{"compound": "zirconium silicate (ZrSiO₄)", "space_group": "I4₁/amd", "system": "P atom occupying an O lattice site", "method": "r2SCAN with HSE06 band edges", "remark": "such peaks were too low in GaN; this method missed its lab check on levels", "emission peak energy for radiative hole capture in charge state -1 [eV]": 3.07}
{"compound": "ordered Hf₀.₅Zr₀.₅O₂", "space_group": "P2₁", "system": "Ag atom occupying a Hf lattice site, an ordered alloy", "method": "r2SCAN with HSE06 band edges", "remark": "such peaks were too low in GaN", "emission peak energy for radiative hole capture in charge state -3 [eV]": 2.07}
{"compound": "InAlP2", "space_group": "P-4m2", "system": "Ce on Al's site", "method": "r2SCAN with HSE06 band edges", "remark": "such peaks were too low in GaN; not checked against measurements", "luminescence band maximum for radiative capture of an electron by the defect with charge +1 [eV]": 1.67}
{"compound": "ferroelectric lithium niobate", "system": "Cd atom occupying a Nb lattice site", "method": "r2SCAN with HSE06 band edges + a polaron self-interaction correction", "remark": "such peaks were too low in GaN", "luminescence band maximum for radiative capture of an electron by the defect with charge -2 [eV]": 2.26}
{"compound": "lead zirconate (PbZrO₃)", "space_group": "Pbam", "system": "W atom occupying a Pb lattice site, on the 4h site with 8 O neighbours at a mean 2.73 Å", "method": "r2SCAN with HSE06 band edges", "remark": "such peaks were too low in GaN", "emission peak energy for radiative hole capture in charge state +2 [eV]": 1.24}
{"compound": "ordered Mg₀.₂₅Zn₀.₇₅Se", "space_group": "P4̄3m", "system": "interstitial Ni atom, an ordered alloy", "method": "r2SCAN with HSE06 band edges", "remark": "a lower state may be missing; such peaks were too low in GaN", "emission peak energy for radiative hole capture in charge state 0 [eV]": 1.19}
{"compound": "ordered Mg₀.₁₂₅Zn₀.₈₇₅Se", "space_group": "F4̄3m", "system": "interstitial Al atom, an ordered alloy", "method": "r2SCAN with HSE06 band edges", "remark": "a lower state may be missing; the guest may have taken a host atom's site; such peaks were too low in GaN", "emission peak energy for radiative hole capture in charge state +1 [eV]": 0.66}
{"compound": "GaAl3P4", "space_group": "P-43m", "system": "Cu on Al's site, an ordered alloy", "method": "r2SCAN with HSE06 band edges + a polaron self-interaction correction", "remark": "such peaks were too low in GaN; this method missed its lab check on levels", "luminescence band maximum for radiative capture of an electron by the defect with charge -1 [eV]": 0.73}